{"compound": "Tl2Cu2ZrTe4", "space_group": "No. 12", "system": "(40-3) slab", "method": "r2SCAN+rVV10", "surface energy σ [J/m2]": 0.3}
{"compound": "Cu2CdSnTe3Se", "space_group": "Cm", "system": "(001) surface", "method": "r2SCAN+rVV10", "surface energy σ [J/m2]": 0.4}
{"compound": "Li2Cd5O5", "space_group": "No. 38", "system": "(100) slab", "method": "DFT (r2SCAN)", "surface energy σ [J/m2]": 0.9}
{"compound": "NbN", "space_group": "No. 189", "system": "(10-11) slab", "method": "DFT (r2SCAN)", "surface energy σ [J/m2]": 2.4}
{"compound": "Rh2Au", "space_group": "P-3m1", "system": "(01-11) surface", "method": "DFT (r2SCAN)", "surface energy σ [J/m2]": 1.6}
{"compound": "AlAsO3", "space_group": "Pnma", "system": "(101) surface", "method": "DFT (r2SCAN)", "surface energy σ [J/m2]": 0.3}
{"compound": "Ag5SbS4", "space_group": "No. 9", "system": "(010) slab", "method": "DFT (r2SCAN)", "surface energy σ [J/m2]": 0.3}
{"compound": "Hf6Zr3N", "space_group": "No. 36", "system": "(061) slab", "method": "DFT (r2SCAN)", "surface energy σ [J/m2]": 2.0}
{"compound": "Ni3Sn4", "space_group": "No. 12", "system": "(201) slab, spin-unpolarized", "method": "DFT (r2SCAN)", "surface energy σ [J/m2]": 1.1}
{"compound": "Sr3Ag4Ga4", "space_group": "No. 71", "system": "(411) slab", "method": "DFT (r2SCAN)", "surface energy σ [J/m2]": 0.7}
{"compound": "BeSnSb2", "space_group": "No. 122", "system": "(112) slab", "method": "r2SCAN+rVV10", "remark": "may be polar", "surface energy σ [J/m2]": 0.8}
{"compound": "Fe7PtN2", "space_group": "No. 225", "system": "(311) slab", "method": "DFT (r2SCAN)", "surface energy σ [J/m2]": 2.1}